Simulation summary

Zn6IrNi5 (space group Cmmm) by r²SCAN → states at the Fermi level 0.42 per eV per atom
BiSr4P2 (space group I-42d) by r2SCAN+rVV10 → states at the Fermi level 0.82 per eV per atom
La2BaTe3 (space group Immm) by r2SCAN+rVV10 → states at the Fermi level 0.52 per eV per atom
Ni2Rh4Zn (space group C2/m) by r²SCAN → states at the Fermi level 0.97 per eV per atom
AgSn3Se4 (space group I4/mmm) by r2SCAN+rVV10 → states at the Fermi level 0.35 per eV per atom
RhZr2Si (space group Pmc21) by r²SCAN → states at the Fermi level 0.80 per eV per atom
ZnRuHf2 (space group P4/mmm) by r²SCAN → states at the Fermi level 0.28 per eV per atom
NbCrNi (space group Amm2) by r²SCAN → states at the Fermi level 0.96 per eV per atom
PuCrCsO6 (space group Imma) by r2SCAN+U → states at the Fermi level 0.074 per eV per atom
PtCoMoV (space group Pmmm) by r²SCAN → states at the Fermi level 0.55 per eV per atom
RuHfSb (space group F-43m) by r²SCAN → states at the Fermi level 1.12 per eV per atom
Ni8MnZr3 (space group R3m) by r²SCAN → states at the Fermi level 0.59 per eV per atom
Cu5Rh3 (space group R-3m) by r²SCAN → states at the Fermi level 0.84 per eV per atom
SnY5 (space group Cmmm) by r²SCAN → states at the Fermi level 0.97 per eV per atom
Bi2NdLi3 (space group P-3m1) by r²SCAN → states at the Fermi level 0.027 per eV per atom
SnCu5La12 (space group Immm) by r²SCAN → states at the Fermi level 0.96 per eV per atom
InTa7 (space group Cmmm) by r²SCAN → states at the Fermi level 0.71 per eV per atom
Zn2Rh7Ba3 (space group R-3m) by r²SCAN → states at the Fermi level 0.81 per eV per atom
Cu5AgS4 (space group Pmmn) by r²SCAN → states at the Fermi level 0.43 per eV per atom
W2Ir5Pt (space group Amm2) by r²SCAN → states at the Fermi level 0.60 per eV per atom
ScAl2 (space group P63/mmc) by r²SCAN → states at the Fermi level 0.51 per eV per atom
GaPtZr (space group P-62c) by r²SCAN → states at the Fermi level 0.36 per eV per atom
ZnNi3Ca2Ge4 (space group P-4m2) by r²SCAN → states at the Fermi level 0.43 per eV per atom
Hf2Te (space group C2/m) by r²SCAN → states at the Fermi level 0.59 per eV per atom